Simulation summary

formula & space group & case & theory & remark & formation enthalpy [eV] \\
\hline
LaGaSe2 & C2 & neutral Se-on-Ga antisite defect, 32-atom supercell, referenced to the pure elements & optPBE-vdW & doubtful: it includes the strain energy of another functional's geometry & 1.64 \\
SrVZnF6 & P312 & neutral Cu interstitial, 27-atom supercell, referenced to the pure elements & hybrid DFT (HSE06) & doubtful: it includes the strain energy of another functional's geometry & 4.03 \\
BaIr2PdGa4 & R-3m & neutral Ga vacancy (13-fold site), 32-atom cell, from the pure elements & DFT-PBEsol & - & 2.13 \\
Sc7GaN8 & C2/m & neutral Sc vacancy (site 2 of 4), 32-atom cell, from the pure elements & DFT (LDA) & doubtful: it includes the strain energy of another functional's geometry & 10.01 \\
MgO & Ibam & neutral O monovacancy (site 1 of 3), Mg-rich case, periodic cell with 48 atoms & DFT (LDA) & doubtful: it includes the strain energy of another functional's geometry & 0.99 \\
HfZrBi & I4mm & neutral Zr-on-Bi antisite defect, 27-atom supercell, referenced to the pure elements & r2SCAN+SOC & doubtful: it includes the strain energy of another functional's geometry & 1.20 \\
La4GaSb & C2/c & neutral La-on-Sb antisite defect, 24-atom supercell, referenced to the pure elements & optB88-vdW & doubtful: it includes the strain energy of another functional's geometry & 3.09 \\
Ti4Nb4Rh & I4/mmm & neutral Nb-on-Ti antisite defect, 27-atom supercell, referenced to the pure elements & DFT (r2SCAN) & - & 0.04 \\
Hf3ZrSe6Te2 & P2/m & neutral native Se interstitial, 24-atom supercell, referenced to the pure elements & r2SCAN+D3(BJ) & - & 1.68 \\
Ti4GaC2 & Cmcm & neutral Ti monovacancy (14-fold site), 42-atom supercell, referenced to the pure elements & r2SCAN+SOC & - & 3.93 \\
MgAu6Zn5 & C2/m & neutral Zn vacancy (site 1 of 3), 24-atom cell, from the pure elements & DFT-PBEsol & - & 0.71 \\
Ga2PbBr6 & R3 & neutral Br monovacancy (site 2 of 2), 36-atom supercell, referenced to the pure elements & r2SCAN+D3(BJ) & - & 2.97 \\
Ca3MgAg2 & P4/mmm & neutral Ca monovacancy (8-fold site), 24-atom supercell, referenced to the pure elements & hybrid DFT (HSE06) & doubtful: it includes the strain energy of another functional's geometry & 1.20 \\
CdHg5Te6 & P3m1 & neutral Hg monovacancy (site 1 of 5), 36-atom supercell, referenced to the pure elements & DFT (r2SCAN) & doubtful & 1.65 \\
α-FeSO4 & Cmcm & neutral O monovacancy (2-fold site), 36-atom supercell, referenced to the pure elements & DFT (r2SCAN) & - & 2.82 \\
Ir3NiB3 & R-3 & neutral Ni vacancy, 28-atom cell, from the pure elements & PET-OMat-S (machine-learned potential) & - & 1.58 \\